Calculated properties

r2SCAN, for the best-conducting or the mean polarisation gives MnNiAs [Pnma] (remark: above a zero of ε1 at 1.33 eV that is too damped to count) an energy of the lowest plasmon for the best-conducting or the mean polarisation of 19.26 eV.

r2SCAN, for the best-conducting or the mean polarisation gives Nb2CS MAX phase [P63/mmc] (remark: above a zero of ε1 at 2.81 eV that is too damped to count) an energy of the lowest plasmon for the best-conducting or the mean polarisation of 22.68 eV.

r2SCAN, for the best-conducting or the mean polarisation predicts that ScNi4P3 [Pnma] (wavelength: 633, thickness: 10) (remark: above a zero of ε1 at 1.64 eV that is too damped to count) has an energy of the lowest plasmon for the best-conducting or the mean polarisation of 19.97 eV.

r2SCAN, for the best-conducting or the mean polarisation predicts that Fe3Co4Si [R-3m] (remark: above a zero of ε1 at 1.28 eV that is too damped to count) has an energy of the lowest plasmon for the best-conducting or the mean polarisation of 18.49 eV.

r2SCAN, for the best-conducting or the mean polarisation gives Na2PdP [Cmcm] an energy of the lowest plasmon for the best-conducting or the mean polarisation of 1.34 eV.

r2SCAN+rVV10, for the best-conducting or the mean polarisation gives Y2GeAs [R-3m] (remark: above a zero of ε1 at 2.06 eV that is too damped to count) an energy of the lowest plasmon for the best-conducting or the mean polarisation of 15.89 eV.

r2SCAN, for the best-conducting or the mean polarisation predicts that AlTi4N3 MAX phase (remark: above a zero of ε1 at 1.24 eV that is too damped to count) has an energy of the lowest plasmon for the best-conducting or the mean polarisation of 13.58 eV.

r2SCAN, for the best-conducting or the mean polarisation predicts that Nb3Si [I-4] (remark: above a zero of ε1 at 0.44 eV that is too damped to count) has an energy of the lowest plasmon for the best-conducting or the mean polarisation of 19.93 eV.

r2SCAN, for the best-conducting or the mean polarisation predicts that PaPt2Al [P6_3/mmc] (remark: above a zero of ε1 at 0.97 eV that is too damped to count) has an energy of the lowest plasmon for the best-conducting or the mean polarisation of 16.46 eV.

r2SCAN, for the best-conducting or the mean polarisation predicts that Y4ZrN5 [I4/m] has an energy of the lowest plasmon for the best-conducting or the mean polarisation of 1.62 eV.

r2SCAN, for the best-conducting or the mean polarisation gives Sc8CoCu2 [C2/m] (remark: above a zero of ε1 at 0.13 eV that is too damped to count) an energy of the lowest plasmon for the best-conducting or the mean polarisation of 13.22 eV.

r2SCAN, for the best-conducting or the mean polarisation predicts that D023-ZrGa3 (wavelength: 1550, thickness: 10) (remark: above a zero of ε1 at 0.99 eV that is too damped to count) has an energy of the lowest plasmon for the best-conducting or the mean polarisation of 15.43 eV.